{"compound": "Ag2CdSiTe4", "space_group": "I-42m", "system": "P substituting for Si", "method": "r²SCAN+rVV10 with HSE06 band edges", "number of singly occupied orbitals in the +1 charge state": 0.00, "number of singly occupied orbitals in the 0 charge state": 1, "number of singly occupied orbitals in the -1 charge state": 0.00}
{"compound": "Ag3NbS4", "space_group": "P-43m", "system": "H interstitial", "method": "r²SCAN+rVV10 with HSE06 band edges", "(1+/0) defect level above the top of the valence band [eV]": 1.27, "(1+/0) defect level below the bottom of the conduction band [eV]": 1.29, "(0/1-) defect level above the top of the valence band [eV]": 1.71, "(0/1-) defect level below the bottom of the conduction band [eV]": 0.85}